First-principles data

When the reaction O-H* + O-ZrCl3* → (O)2ZrCl2* + HCl (later ligand exchange; following O-H* + ZrCl4 → O-ZrCl3* + HCl; the grafted Zr is bonded to two O and one OH of the surface) on hydroxylated monoclinic HfO2(-111), with 2.3 terminal OH and 2.3 bridging OH per nm² (1.31 nm² cell) is calculated with transition-state theory on RPBE//r2SCAN+rVV10 (remark: r2SCAN+rVV10 missed its lab check on barriers; a lower path may exist), the log10 of the barrier-crossing rate constant (k in s⁻¹) at 100 °C is -4.0, the log10 of the barrier-crossing rate constant (k in s⁻¹) at 200 °C is -0.3, the log10 of the barrier-crossing rate constant (k in s⁻¹) at 300 °C is 2.1 and the log10 of the barrier-crossing rate constant (k in s⁻¹) at 400 °C is 3.8.
When the etch step (*O)2Si(OH)2 + HF(g) → (*O)2SiF(OH) + H2O(g) (HF replacing OH) on amorphous SiO2 (4.1 OH/nm²) (initial first coordination shell of one Si: four O neighbors at 1.60, 1.63, 1.64, 1.64 Å, in-plane cell area 1.45 nm²) is calculated with transition-state theory on ωB97M-V//r2SCAN+rVV10 (remark: r2SCAN+rVV10 missed its lab check on barriers; one patch of a glass that a learned potential made; one site of one small amorphous model; the surface is metastable, as it has a lower form), the log10(k/s⁻¹) from the adsorbed state at 25 °C is -4.9, the log10(k/s⁻¹) from the adsorbed state at 250 °C is 2.4 and the log10(k/s⁻¹) from the adsorbed state at 600 °C is 6.3.
When the reaction O-H* + O-InMe2* → (O)2InMe* + CH4 (later ligand exchange; following O-H* + InMe3 → O-InMe2* + CH4; the grafted In is bonded to one O and one OH of the surface) on OH/H-terminated Si(100)-(2×1) (one of each per dimer, all OH on the same side of the dimer row) (A_cell = 1.18 nm²) is calculated with transition-state theory on rev-vdW-DF2//r2SCAN+rVV10 (remark: r2SCAN+rVV10 missed its lab check on barriers), the log10 of the barrier-crossing rate constant (k in s⁻¹) at 100 °C is -0.7, the log10 of the barrier-crossing rate constant (k in s⁻¹) at 200 °C is 2.1, the log10 of the barrier-crossing rate constant (k in s⁻¹) at 300 °C is 3.9 and the log10 of the barrier-crossing rate constant (k in s⁻¹) at 400 °C is 5.2.
We ran transition-state theory on RPBE//r2SCAN+rVV10 on the etch step (*Ge)GeCl3 → *GeCl + GeCl2(g) (GeCl2 leaving) on Ge(111):H (1 H per top Ge) (A_cell = 1.25 nm²) (remark: r2SCAN+rVV10 missed its lab check on barriers) and found that its log10 of the barrier-crossing rate constant in s⁻¹ at 25 °C is -3.0, its log10 of the barrier-crossing rate constant in s⁻¹ at 250 °C is 3.8 and its log10 of the barrier-crossing rate constant in s⁻¹ at 600 °C is 7.4.